Relaxed structures from a DFT study of a free-standing 0.99 nm diameter [110] nanowire of OsAl (Pm-3m); 24 atoms per repeat

They can include metastable forms, forms that only their symmetry keeps from distorting, and reference structures, such as a clean host or a free molecule. Many lattices were held, and may come from another functional.

A wire (12 Al and 12 Os atoms), relaxed in PBEsol:
24
Lattice="4.2392 0 0 0 20.2 0 0 -10.1 17.4937" pbc="T F F"
Al 0 4.275 4.669
Al 2.12 5.825 4.669
Os 2.12 3.385 5.815
Os 0 6.715 5.815
Os 0 2.207 6.222
Os 2.12 7.894 6.222
Al 2.12 1.245 7.428
Al 0 4.245 7.399
Al 2.12 5.855 7.399
Al 0 8.855 7.428
Os 0 1.81 8.747
Os 2.12 3.809 8.747
Os 0 6.292 8.747
Os 2.12 8.29 8.747
Al 2.12 1.245 10.066
Al 0 4.244 10.096
Al 2.12 5.855 10.095
Al 0 8.855 10.066
Os 0 2.207 11.272
Os 2.12 7.893 11.272
Os 2.12 3.385 11.679
Os 0 6.715 11.679
Al 0 4.275 12.824
Al 2.12 5.825 12.824

A wire (12 Al and 12 Os atoms), relaxed in r2SCAN:
24
Lattice="4.2392 0 0 0 20.2 0 0 -10.1 17.4937" pbc="T F F"
Al 0 4.285 4.672
Al 2.12 5.815 4.672
Os 2.12 3.37 5.794
Os 0 6.73 5.794
Os 0 2.208 6.208
Os 2.12 7.892 6.208
Al 2.12 1.253 7.438
Al 0 4.235 7.394
Al 2.12 5.865 7.394
Al 0 8.847 7.438
Os 0 1.79 8.747
Os 2.12 3.825 8.747
Os 0 6.275 8.747
Os 2.12 8.31 8.747
Al 2.12 1.253 10.055
Al 0 4.235 10.1
Al 2.12 5.865 10.1
Al 0 8.847 10.055
Os 0 2.208 11.286
Os 2.12 7.892 11.286
Os 2.12 3.37 11.7
Os 0 6.73 11.7
Al 0 4.285 12.822
Al 2.12 5.815 12.822
